Computed values

Task: estimate the r²SCAN shifted to the HSE06 gap result for MgZn2MoN4 [I-42m].
Answer: lowest photon energy with direct absorption coefficient α_dir ≥ 1 μm⁻¹ 2.97 eV, theoretical absorption threshold measured from the band-gap energy 0.06 eV, lowest photon energy with direct absorption coefficient α_dir ≥ 10 μm⁻¹ 3.83 eV, direct absorption coefficient at 589 nm 0.00 per μm and ideal solar conversion efficiency of a 0.5 micron thick PV cell without phonon-assisted absorption 4.7 %

Task: estimate the r²SCAN+rVV10 shifted to the HSE06 gap result for H5BNCl [Cmc21].
Answer: lowest photon energy with direct absorption coefficient α_dir ≥ 1 μm⁻¹ 7.41 eV, theoretical absorption threshold measured from the band-gap energy 0.21 eV, lowest photon energy with direct absorption coefficient α_dir ≥ 10 μm⁻¹ 8.02 eV, direct absorption coefficient at 589 nm 0.00 per μm and ideal solar conversion efficiency of a 0.5 micron thick PV cell without phonon-assisted absorption 0.0 %

Task: estimate the r²SCAN+rVV10 shifted to the HSE06 gap result for K2HfSb2O6 [P-3m1].
Answer: lowest photon energy with direct absorption coefficient α_dir ≥ 1 μm⁻¹ 4.58 eV, theoretical absorption threshold measured from the band-gap energy 0.61 eV, lowest photon energy with direct absorption coefficient α_dir ≥ 10 μm⁻¹ 4.63 eV, direct absorption coefficient at 589 nm 0.00 per μm and ideal solar conversion efficiency of a 0.5 micron thick PV cell without phonon-assisted absorption 0.0 %

Q: What does r²SCAN shifted to the HSE06 gap give for Y3VO7 [C2221]?
A: The lowest photon energy with direct absorption coefficient α_dir ≥ 1 μm⁻¹ is 3.14 eV, the theoretical absorption threshold measured from the band-gap energy is 0.21 eV, the lowest photon energy with direct absorption coefficient α_dir ≥ 10 μm⁻¹ is 3.39 eV, the direct absorption coefficient at 589 nm is 0.00 per μm and the ideal solar conversion efficiency of a 0.5 micron thick PV cell without phonon-assisted absorption is 3.2 %.

Task: estimate the r²SCAN+rVV10 shifted to the HSE06 gap result for ZnCl2 [I-42d].
Answer: lowest photon energy with direct absorption coefficient α_dir ≥ 1 μm⁻¹ 5.62 eV, theoretical absorption threshold measured from the band-gap energy 0.03 eV, lowest photon energy with direct absorption coefficient α_dir ≥ 10 μm⁻¹ 6.24 eV, direct absorption coefficient at 589 nm 0.00 per μm and ideal solar conversion efficiency of a 0.5 micron thick PV cell without phonon-assisted absorption 0.0 %

Task: estimate the r²SCAN+U shifted to the HSE06 gap result for Na3UO4 [I4/mmm].
Answer: lowest photon energy with direct absorption coefficient α_dir ≥ 1 μm⁻¹ 5.34 eV, theoretical absorption threshold measured from the band-gap energy 1.58 eV, lowest photon energy with direct absorption coefficient α_dir ≥ 10 μm⁻¹ 5.61 eV, direct absorption coefficient at 589 nm 0.00 per μm and ideal solar conversion efficiency of a 0.5 micron thick PV cell without phonon-assisted absorption 0.0 %

Q: What does r²SCAN shifted to the HSE06 gap give for Na3Rh3SnO8 [R-3m]?
A: The lowest photon energy with direct absorption coefficient α_dir ≥ 1 μm⁻¹ is 3.44 eV, the theoretical absorption threshold measured from the band-gap energy is 0.32 eV, the lowest photon energy with direct absorption coefficient α_dir ≥ 10 μm⁻¹ is 3.84 eV, the direct absorption coefficient at 589 nm is 0.00 per μm and the ideal solar conversion efficiency of a 0.5 micron thick PV cell without phonon-assisted absorption is 1.6 %.

Task: estimate the r²SCAN+rVV10 shifted to the HSE06 gap result for CsBS2 [R-3c].
Answer: lowest photon energy with direct absorption coefficient α_dir ≥ 1 μm⁻¹ 4.10 eV, theoretical absorption threshold measured from the band-gap energy 0.24 eV, lowest photon energy with direct absorption coefficient α_dir ≥ 10 μm⁻¹ 4.42 eV, direct absorption coefficient at 589 nm 0.00 per μm and ideal solar conversion efficiency of a 0.5 micron thick PV cell without phonon-assisted absorption 0.0 %

Task: estimate the r²SCAN+rVV10 shifted to the HSE06 gap result for LiH2F3 [Pnma].
Answer: lowest photon energy with direct absorption coefficient α_dir ≥ 1 μm⁻¹ 10.91 eV, theoretical absorption threshold measured from the band-gap energy 0.27 eV, lowest photon energy with direct absorption coefficient α_dir ≥ 10 μm⁻¹ 11.25 eV, direct absorption coefficient at 589 nm 0.00 per μm and ideal solar conversion efficiency of a 0.5 micron thick PV cell without phonon-assisted absorption 0.0 %

Q: What does r²SCAN+rVV10 shifted to the HSE06 gap give for Pb3MgCl8 [R-3m]?
A: The lowest photon energy with direct absorption coefficient α_dir ≥ 1 μm⁻¹ is 4.43 eV, the theoretical absorption threshold measured from the band-gap energy is 0.26 eV, the lowest photon energy with direct absorption coefficient α_dir ≥ 10 μm⁻¹ is 5.04 eV, the direct absorption coefficient at 589 nm is 0.00 per μm and the ideal solar conversion efficiency of a 0.5 micron thick PV cell without phonon-assisted absorption is 0.0 %.

Task: estimate the r²SCAN+rVV10 shifted to the HSE06 gap result for Rb3MgCd2Cl9 [P-3m1].
Answer: lowest photon energy with direct absorption coefficient α_dir ≥ 1 μm⁻¹ 4.55 eV, theoretical absorption threshold measured from the band-gap energy 0.41 eV, lowest photon energy with direct absorption coefficient α_dir ≥ 10 μm⁻¹ 6.63 eV, direct absorption coefficient at 589 nm 0.00 per μm and ideal solar conversion efficiency of a 0.5 micron thick PV cell without phonon-assisted absorption 0.0 %

Task: estimate the r²SCAN+U shifted to the HSE06 gap result for vanadium(III) phosphate [Cc].
Answer: lowest photon energy with direct absorption coefficient α_dir ≥ 1 μm⁻¹ 3.72 eV, theoretical absorption threshold measured from the band-gap energy 0.15 eV, lowest photon energy with direct absorption coefficient α_dir ≥ 10 μm⁻¹ 4.20 eV, direct absorption coefficient at 589 nm 0.00 per μm and ideal solar conversion efficiency of a 0.5 micron thick PV cell without phonon-assisted absorption 0.6 %

Task: estimate the r²SCAN+rVV10 shifted to the HSE06 gap result for NaBrO2·3H2O [P-1].
Answer: lowest photon energy with direct absorption coefficient α_dir ≥ 1 μm⁻¹ 4.56 eV, theoretical absorption threshold measured from the band-gap energy 0.70 eV, lowest photon energy with direct absorption coefficient α_dir ≥ 10 μm⁻¹ 5.99 eV, direct absorption coefficient at 589 nm 0.00 per μm and ideal solar conversion efficiency of a 0.5 micron thick PV cell without phonon-assisted absorption 0.0 %

Task: estimate the r²SCAN+U shifted to the HSE06 gap result for Sr3BiMnO6 [P21/c].
Answer: lowest photon energy with direct absorption coefficient α_dir ≥ 1 μm⁻¹ 3.35 eV, theoretical absorption threshold measured from the band-gap energy 0.47 eV, lowest photon energy with direct absorption coefficient α_dir ≥ 10 μm⁻¹ 4.89 eV, direct absorption coefficient at 589 nm 0.00 per μm and ideal solar conversion efficiency of a 0.5 micron thick PV cell without phonon-assisted absorption 1.8 %

Q: What does r²SCAN shifted to the HSE06 gap give for CuZn2TeO6 [P21/c]?
A: The lowest photon energy with direct absorption coefficient α_dir ≥ 1 μm⁻¹ is 3.48 eV, the theoretical absorption threshold measured from the band-gap energy is 0.15 eV, the lowest photon energy with direct absorption coefficient α_dir ≥ 10 μm⁻¹ is 3.61 eV, the direct absorption coefficient at 589 nm is 0.00 per μm and the ideal solar conversion efficiency of a 0.5 micron thick PV cell without phonon-assisted absorption is 1.3 %.

Task: estimate the r²SCAN+rVV10 shifted to the HSE06 gap result for BeS [P-3m1].
Answer: lowest photon energy with direct absorption coefficient α_dir ≥ 1 μm⁻¹ 5.74 eV, theoretical absorption threshold measured from the band-gap energy 1.22 eV, lowest photon energy with direct absorption coefficient α_dir ≥ 10 μm⁻¹ 6.56 eV, direct absorption coefficient at 589 nm 0.00 per μm and ideal solar conversion efficiency of a 0.5 micron thick PV cell without phonon-assisted absorption 0.0 %

Q: What does r²SCAN+rVV10 shifted to the HSE06 gap give for C12H20N6O2 [P-1]?
A: The lowest photon energy with direct absorption coefficient α_dir ≥ 1 μm⁻¹ is 5.71 eV, the theoretical absorption threshold measured from the band-gap energy is 0.13 eV, the lowest photon energy with direct absorption coefficient α_dir ≥ 10 μm⁻¹ is 6.04 eV, the direct absorption coefficient at 589 nm is 0.00 per μm and the ideal solar conversion efficiency of a 0.5 micron thick PV cell without phonon-assisted absorption is 0.0 %.

Task: estimate the r²SCAN shifted to the HSE06 gap result for CuTeF6 [P-1].
Answer: lowest photon energy with direct absorption coefficient α_dir ≥ 1 μm⁻¹ 3.00 eV, theoretical absorption threshold measured from the band-gap energy 0.34 eV, lowest photon energy with direct absorption coefficient α_dir ≥ 10 μm⁻¹ 3.03 eV, direct absorption coefficient at 589 nm 0.00 per μm and ideal solar conversion efficiency of a 0.5 micron thick PV cell without phonon-assisted absorption 4.0 %

Q: What does r²SCAN+rVV10 shifted to the HSE06 gap give for KHgSbS3 [C2/c]?
A: The lowest photon energy with direct absorption coefficient α_dir ≥ 1 μm⁻¹ is 2.82 eV, the theoretical absorption threshold measured from the band-gap energy is 0.26 eV, the lowest photon energy with direct absorption coefficient α_dir ≥ 10 μm⁻¹ is 3.15 eV, the direct absorption coefficient at 589 nm is 0.00 per μm and the ideal solar conversion efficiency of a 0.5 micron thick PV cell without phonon-assisted absorption is 6.1 %.

Task: estimate the r²SCAN shifted to the HSE06 gap result for Li4TaN3 [Ibca].
Answer: lowest photon energy with direct absorption coefficient α_dir ≥ 1 μm⁻¹ 4.20 eV, theoretical absorption threshold measured from the band-gap energy 0.39 eV, lowest photon energy with direct absorption coefficient α_dir ≥ 10 μm⁻¹ 4.65 eV, direct absorption coefficient at 589 nm 0.00 per μm and ideal solar conversion efficiency of a 0.5 micron thick PV cell without phonon-assisted absorption 0.0 %

Task: estimate the r²SCAN+rVV10 shifted to the HSE06 gap result for ordered Mg0.5Cd0.5Cl2 [C2/m].
Answer: lowest photon energy with direct absorption coefficient α_dir ≥ 1 μm⁻¹ 5.61 eV, theoretical absorption threshold measured from the band-gap energy 0.23 eV, lowest photon energy with direct absorption coefficient α_dir ≥ 10 μm⁻¹ 6.29 eV, direct absorption coefficient at 589 nm 0.00 per μm and ideal solar conversion efficiency of a 0.5 micron thick PV cell without phonon-assisted absorption 0.0 %

Q: What does r²SCAN+U shifted to the HSE06 gap give for hureaulite (Mn5(HPO4)2(PO4)2·4H2O)?
A: The lowest photon energy with direct absorption coefficient α_dir ≥ 1 μm⁻¹ is 6.11 eV, the theoretical absorption threshold measured from the band-gap energy is 1.08 eV, the lowest photon energy with direct absorption coefficient α_dir ≥ 10 μm⁻¹ is 7.58 eV, the direct absorption coefficient at 589 nm is 0.00 per μm and the ideal solar conversion efficiency of a 0.5 micron thick PV cell without phonon-assisted absorption is 0.0 %.

Q: What does r²SCAN shifted to the HSE06 gap give for ZnInF5 [C2/c]?
A: The lowest photon energy with direct absorption coefficient α_dir ≥ 1 μm⁻¹ is 6.65 eV, the theoretical absorption threshold measured from the band-gap energy is 1.00 eV, the lowest photon energy with direct absorption coefficient α_dir ≥ 10 μm⁻¹ is 7.24 eV, the direct absorption coefficient at 589 nm is 0.00 per μm and the ideal solar conversion efficiency of a 0.5 micron thick PV cell without phonon-assisted absorption is 0.0 %.

Task: estimate the r²SCAN+rVV10 shifted to the HSE06 gap result for C8H11Cl2NPtSe [P-1].
Answer: lowest photon energy with direct absorption coefficient α_dir ≥ 1 μm⁻¹ 3.94 eV, theoretical absorption threshold measured from the band-gap energy 0.13 eV, lowest photon energy with direct absorption coefficient α_dir ≥ 10 μm⁻¹ 4.55 eV, direct absorption coefficient at 589 nm 0.00 per μm and ideal solar conversion efficiency of a 0.5 micron thick PV cell without phonon-assisted absorption 0.1 %